Simulation summary

| formula | space group | theory | remark | result |
|---|---|---|---|---|
| tetragonal Rb2Na2SeTe | No. 99 | PET-OMAD-S (machine-learned potential) | - | elastic constant C44 9.65 GPa; Voigt-Reuss-Hill Poisson ratio ν_VRH 0.267; aggregate compressional wave velocity VP 2.993 km s⁻¹; polycrystalline shear wave velocity 1.687 km s⁻¹; θD from the mean sound velocity 173.6 K |
| tetragonal TiSnS4 | No. 82 | DFT-PBEsol | - | harmonic mean of the directional hole effective masses 0.782 m_0; G_Hill 9.61 GPa; E_Hill 23.61 GPa; elastic constant C11 22.02 GPa; elastic constant C12 3.53 GPa |
| rhombohedral Hf2ZrN2 | No. 166 | hybrid DFT (HSE06) | - | cell volume per atom 14.0 Å³/atom |
| rhombohedral MgGeN2 | No. 160 | DFT (r2SCAN) | - | cell volume per atom 11.9 Å³/atom |
| monoclinic AcLu3O6 | No. 8 | DFT (r2SCAN) | - | static relative permittivity 19.9 |
| tetragonal Hf2ZnCd | No. 123 | DFT (r2SCAN) | - | mean Fermi speed 4.015 10⁵ m/s; free-carrier plasma energy averaged over all directions 4.663 eV; intraband plasma energy for polarisation parallel to the basal plane 4.968 eV; Drude plasma energy ħω_p along the c axis 3.983 eV; (ρλ)_avg over directions 11.77 10⁻¹⁶ Ω m²; basal-plane ρλ 9.731 10⁻¹⁶ Ω m² |
| monoclinic Bi2AsSeS | No. 12 | SevenNet-l3i5 (machine-learned potential) | - | polycrystalline shear wave velocity 1.132 km s⁻¹; θD from the mean sound velocity 122.7 K |
| cubic NbRhCo4 | No. 216 | hybrid DFT (HSE06) | - | cell volume per atom 12.9 Å³/atom |
| cubic YSeCl | No. 216 | DFT-PBEsol | - | G_Hill 18.66 GPa; E_Hill 51.18 GPa; elastic constant C11 141.2 GPa; elastic constant C12 28.76 GPa; elastic constant C44 6.93 GPa |
| monoclinic CsKAuP | No. 11 | hybrid DFT (HSE06) | - | formation energy per atom -0.49 eV/atom |
| Ca3Zn5S5Se3 | P3m1 | DFT (LDA) | - | formation energy per atom -1.15 eV/atom |
| monoclinic Sr3CaN2Br2 | No. 6 | DFT-PBEsol | - | cell volume per atom 22.9 Å³/atom |
| trigonal FrCsAg2Te2 | No. 164 | PET-MAD-S 1.6 (machine-learned potential) | - | elastic constant C44 9.68 GPa; Voigt-Reuss-Hill Poisson ratio ν_VRH 0.293; aggregate compressional wave velocity VP 2.558 km s⁻¹; polycrystalline shear wave velocity 1.384 km s⁻¹; θD from the mean sound velocity 136.0 K |
| orthorhombic LiGeNO | No. 59 | hybrid DFT (HSE06) | doubtful | harmonic mean of the directional hole effective masses 0.732 m_0 |
| Ti2Ru3Sb2 | R3m | DFT (LDA) | - | computed bandgap energy 0.29 eV |
| monoclinic SrCaSn3O8 | No. 8 | DFT (r2SCAN) | - | static relative permittivity 9.0 |